Simulation summary

We ran r2SCAN+rVV10 with HSE06 band edges on hexagonal carbon(0001)/α-SeO2(100) (remark: this method failed a lab check: a barrier's change between two metals on one substrate) and found that its n-type Schottky barrier height is 0.440 eV and its p-type Schottky barrier height is 4.58 eV.
We ran r2SCAN+rVV10 with HSE06 band edges on the monoclinic scandium disilicate (010)/cubic lead telluride (100) heterojunction and found that its hole barrier from the film into the substrate is -3.30 eV and its electron barrier from the substrate into the film is 2.70 eV.
We ran r2SCAN+rVV10 on P63/mmc Ti(0001) on P-3m1 Ba3MgNb2O9(0001) and found that its shortest nearest-neighbour distance across the interface is 1.96 Å and its interface dipole is 3.83 eV.
We ran r2SCAN+rVV10 with HSE06 band edges on cubic cobalt aluminide (111)/rhombohedral alumina(0001) (remark: this method failed a lab check: a barrier's change between two metals on one substrate) and found that its n-type Schottky barrier height is 3.79 eV and its p-type Schottky barrier height is 4.41 eV.